First-principles data

Within RPBE//r2SCAN+rVV10, the reaction Hf(NH3)2* + 4 F* → Hf vacancy + HfF4(NH3)2(g) at a top Hf atom (originally bonded to 6 F) on amorphous HfF4 (1.39 nm² cell) (remark: not checked against measurements; one site of one small amorphous model) is found to have an etch product desorption energy of 0.84 eV.